DFT results

Compound  Space group  Case  Method  Remark  Result
BN  No. 42  nanosheet, thickness 1 layer  rev-vdW-DF2  -  lowest optical phonon at the zone centre (negative if imaginary) 800.6 cm⁻¹
ordered InP0.5Sb0.5(11-20)  No. 160  4.4 Å thick film  DFT-PBE  -  electron affinity 3.56 eV
LaNb2O8Y  No. 5  -  DFT-PBE  -  lattice constant a 7.322 Å; lattice constant b 11.38 Å; lattice constant c 5.218 Å
β-Co(001)  -  15.6 Å thick film  DFT-PBEsol  -  net magnetic moment 1.70 μB per atom
O3Sn2Zn(100)  No. 12  8.9 Å thick film  HSE06@PBE  -  electron affinity 2.75 eV
ClCuGaP(11-20)  No. 160  7.7 Å thick film  RPBE  -  electron affinity 3.49 eV
Hf4WC5  R-3m  neutral Hf vacancy (site 1 of 2), 30-atom cell  DFT (r2SCAN)  -  density of states within about 0.4 eV of the Fermi level 0.262 states/eV per atom
CoCu  P-6m2  (11-20) surface, 7.4 Å film  SevenNet-0 (machine-learned potential)  -  surface energy 1.88 J/m²
moganite (O2Si)  -  (001) surface plane, 13.7 Å thick film  DFT (r2SCAN)  -  mean distance to the nearest neighbour 1.585 Å; distance between the film's outermost nuclei 12.47 Å; shortest distance between two atoms 1.528 Å
PtTe  No. 166  nanosheet, 2-layer stack  DFT (r2SCAN)  -  density of states within about 0.2 eV of the Fermi level 0.443 states/eV per atom
Se4SnV  No. 12  nanosheet, thickness 1 layer  PBE+D3(BJ)  -  net magnetic moment 0.17 μB per atom
Cu2Sb2Sr(100)  No. 129  9.0 Å thick film  DFT-PBEsol  -  work function 4.06 eV
Y2Te2S  -  neutral S-on-Te antisite in a sheet, 35-atom cell  DFT (LDA)  -  electron affinity 5.22 eV
I2Zn  -  Br replacing I in a sheet, on 1 of 24 sublattice sites  DFT (r2SCAN)  -  lattice constant a 4.162 Å; height between the outermost atoms 3.317 Å; mean distance from the doped site to its 2 nearest neighbours 2.449 Å; change in area per atom -0.669 %
wurtzite AlN  No. 186  neutral N self-interstitial, supercell size: 48 atoms, chemical potential limit: N-rich  DFT (r2SCAN)  -  formation energy 4.93 eV
Fe3Re  No. 194  -  DFT-PBEsol  -  lattice constant a 5.028 Å; lattice constant c 4.007 Å; density 13.39 g/cm³; mean distance to the nearest neighbour 2.462 Å; shortest distance between two atoms 2.450 Å
Mg2O3Zn(10-10)  No. 164  5.2 Å thick film  HSE06@PBE  -  calculated smallest direct gap 2.892 eV
α-OSn  No. 129  Sb replacing Sn, on 1 of 16 sublattice sites  PBE+D3(BJ)  -  lattice constant a 3.831 Å; lattice constant c 4.671 Å; mean distance from the doped site to its 4 nearest neighbours 2.127 Å; change in volume per atom -2.026 %
ordered NbAs0.5P0.5(010)  No. 44  6.8 Å thick film  revPBE  -  density of states within about 0.2 eV of the Fermi level 0.641 states/eV per atom
ordered In0.75Ga0.25As0.75P0.25  No. 38  -  DFT-PBEsol  -  bulk modulus 60 GPa
ordered In0.5GaAl0.5O3  No. 146  neutral In-site vacancy, 40-atom supercell, referenced to the pure elements  PET-OMat-S (machine-learned potential)  -  formation energy 7.55 eV
ordered Ge0.25Si0.75  No. 156  neutral Si-site vacancy (site 7 of 9), supercell size: 48 atoms, chemical potential limit: Si-rich  AM05  doubtful: it includes the strain energy of another functional's geometry  formation energy 3.01 eV
BiSbSeTe2  No. 160  nanosheet, 3-layer stack  HSE06@PBE  doubtful  electron affinity 4.53 eV
fcc Li(110)  -  7.6 Å thick film  DFT-PBEsol  -  surface energy 0.55 J/m²